Computed values

When RhTc2O8 [C2/m] is calculated with r²SCAN+rVV10, the calculated bandgap energy is 0.1 eV.
We ran r2SCAN meta-GGA on Sn5Fe2Hf4 [P2/m] and found that its calculated bandgap energy is 0.0 eV.
We ran r2SCAN meta-GGA on CsRb2AlF6 [R-3m] and found that its calculated bandgap energy is 6.4 eV.
We ran HSE06 hybrid DFT on Ba2P2Se6 [P21/c] and found that its calculated bandgap energy is 3.1 eV.
We ran r2SCAN meta-GGA on PtMgBa3O6 [R-3c] and found that its calculated bandgap energy is 3.1 eV.
When ZrScGe4 [Amm2] is calculated with r2SCAN meta-GGA, the calculated bandgap energy is 0.0 eV.
When C13H17NO3S3 [P-1] is calculated with HSE06 hybrid DFT, the calculated bandgap energy is 3.6 eV.
We ran HSE06 hybrid DFT on AlCuIrTa [F-43m] and found that its calculated bandgap energy is 0.7 eV.
When ScAuTe2 [Amm2] is calculated with HSE06 hybrid DFT, the calculated bandgap energy is 0.0 eV.
We ran HSE06 hybrid DFT on AgSO4 [P-1] and found that its calculated bandgap energy is 2.0 eV.
We ran HSE06 hybrid DFT on KYAs2O7 [C2] and found that its calculated bandgap energy is 5.8 eV.
We ran r²SCAN+rVV10 on C3H11ClNOP [P-1] and found that its calculated bandgap energy is 5.6 eV.